First-principles data

r2SCAN+rVV10 predicts that Ag6Ge2S9Si (space group Cc) has a net magnetization of 0.00 μB per atom.

r2SCAN meta-GGA predicts that As2PbW13 (space group P4/mmm) has a net magnetization of 0.00 μB per atom.

r2SCAN+rVV10 gives MgZnAs2 (space group P21/c) a net magnetization of 0.00 μB per atom.

r2SCAN+rVV10 predicts that ordered W0.6Mo0.4O3 (space group P21/m) has a net magnetization of 0.00 μB per atom.

r2SCAN meta-GGA gives B4Ir4Nd (space group P42/n) (remark: 4f moments left out) a net magnetization of 0.00 μB per atom.

r2SCAN+rVV10 predicts that LuO4Tm (space group P21/m) (remark: 4f moments left out) has a net magnetization of 0.00 μB per atom.

r2SCAN meta-GGA predicts that RhPt4 (space group I4/m) has a net magnetization of 0.47 μB per atom.

r2SCAN meta-GGA gives CaReO4 (space group I41/amd) a net magnetization of 0.00 μB per atom.